Calculated properties

- triclinic K1 S3 Sn1 (space group P-1): DFT-r2SCAN static dielectric constant 9.9
- 33R-silicon carbide (space group R3m), -1.5% biaxial strain parallel to (0001): DFT-PBEsol static dielectric constant 10.5 [measured: unstrained SiC (phase not stated): static permittivity = 9.72 (single crystal, infrared Lorentz oscillator parameter)]
- cubic At1 Cl1 H8 N2 (space group F-43m): DFT-r2SCAN static dielectric constant 11.3
- monoclinic Be1 Mg2 S3 (space group Cc): DFT-PBEsol static dielectric constant 7.3
- orthorhombic Al3 As3 In1 P1 (space group Pmm2), pressurized to 4 GPa: DFT-PBEsol (remark: doubtful) static dielectric constant 11.9
- monoclinic Mg2 O3 Zn1 (space group Cc), +1.2% biaxial strain parallel to (001): DFT-PBEsol static dielectric constant 7.1
- monoclinic Br6 F3 La2 Y1 (space group C2/m): r²SCAN+D3(BJ)-ATM static dielectric constant 7.9
- Au2Al2Se3Te (space group C2), at 6 GPa: DFT-PBEsol (remark: doubtful) static dielectric constant 16.5
- tetragonal K1 O4 Rb2 Tc1 (space group I-4): DFT-r2SCAN static dielectric constant 8.3
- rhombohedral Bi1 Ca2 I1 O6 (space group R3): GAM static dielectric constant 14.1
- trigonal Ba3 S2 Te1 (space group P-3m1): DFT-PBEsol static dielectric constant 14.5
- SrAl2S4 (space group I422), +1.6% biaxial strain in the (110) plane: DFT-r2SCAN static dielectric constant 9.2
- α-silicon nitride: DFT-PBEsol static dielectric constant 8.3 [measured: static permittivity = 7.68 (α, CVD, at 35 GHz, density 3.15 g/cm3)]
- monoclinic Cd1 Mg1 S1 Se4 Zn3 (space group Cm): DFT-PBEsol static dielectric constant 9.6
- monoclinic C1 Cs4 N4 Si1 (space group C2/m): DFT-PBEsol (remark: doubtful) static dielectric constant 11.3
- monoclinic ordered Mg$_{0.8}$Cd$_{0.2}$O (space group C2/m): DFT-PBEsol static dielectric constant 13.2